Task: estimate the DFT-PBEsol result for the band of the symmetric Si-C stretch of CH3 bonded to Si (mixed with the symmetric Si-O stretch of O bonded to two Si; one mode per cell) at the reacting site after the step O-H* + SiMe3(NMe2) → O-SiMe3* + HNMe2 on α-quartz SiO2(10-10) with 7.6 vicinal silanols per nm² (A_cell = 1.3 nm²) (remark: such values missed their lab check in r2SCAN+rVV10; the product may have lower forms; less sure, as it couples to atoms that were held).
Answer: harmonic wavenumber 582 1/cm